First-principles data

MGGAC predicts that a (11-20) surface slab of AuIn₂Ni (t ≈ 8 Å, outermost In atoms replaced with Al) has an electronic DOS in a window of about ±0.2 eV centered on the Fermi energy of 0.452 states/eV per atom.
r2SCAN+D3(BJ)-ATM predicts that CrB-type YSi (space group Cmcm) has an electronic DOS in a window of about ±0.2 eV centered on the Fermi energy of 0.476 states/eV per atom and an average band velocity magnitude at E_F of 4.648 10⁵ m/s.
r2SCAN+D3(BJ) predicts that an atomically thin sheet of orthorhombic F₃OOs (space group Cmcm, No. 63) (2-layer) (remark: doubtful) has an electronic DOS in a window of about ±0.2 eV centered on the Fermi energy of 0.143 states/eV per atom.
HSE06 hybrid DFT gives the (001) surface of NbMoSi (space group Pnma) (12.0 Å film) an electronic DOS in a window of about ±0.2 eV centered on the Fermi energy of 0.580 states/eV per atom.
r2SCAN-L predicts that an atomically thin sheet of monoclinic NiPd₃Se₈ (space group C2/m, No. 12) (2-layer) has an electronic DOS in a window of about ±0.2 eV centered on the Fermi energy of 0.440 states/eV per atom.
LDA (VWN) gives the tetragonal HfMoPdTi (1 1 0) surface (space group P4mm, No. 99) (9.1 Å thick film) an electronic DOS in a window of about ±0.2 eV centered on the Fermi energy of 1.062 states/eV per atom.
r2SCAN meta-GGA gives tetragonal Co₂PdSc₃ (space group P4/mmm, No. 123) an electronic DOS in a window of about ±0.2 eV centered on the Fermi energy of 0.350 states/eV per atom, a spin polarisation in the vicinity of the Fermi level of 50.62 % and a maximum atom-resolved spin moment of 1.256 μB.
HSE06 hybrid DFT predicts that the hexagonal Ga₃Nb₂Pt (10-10) surface (space group P6₃/mmc, No. 194) (4.5 Å thick film) has an electronic DOS in a window of about ±0.2 eV centered on the Fermi energy of 0.748 states/eV per atom.
DFT (PBEsol) gives the (111) surface of Rh3Sn (space group Pm-3m) (11.3 Å film) an electronic DOS in a window of about ±0.2 eV centered on the Fermi energy of 1.128 states/eV per atom.
r2SCAN meta-GGA predicts that the monoclinic GeNiV (0 1 0) surface (space group P2₁/m, No. 11) (4.0 Å thick film) has an electronic DOS in a window of about ±0.2 eV centered on the Fermi energy of 0.746 states/eV per atom.
HISS predicts that the tetragonal CrTa₈ (1 1 0) surface (space group I4/mmm, No. 139) (20.6 Å thick film) has an electronic DOS in a window of about ±0.2 eV centered on the Fermi energy of 0.902 states/eV per atom.
SCAN+rVV10 predicts that tetragonal Hf₅InRu₄ (space group P4/mmm, No. 123) has an electronic DOS in a window of about ±0.2 eV centered on the Fermi energy of 0.394 states/eV per atom.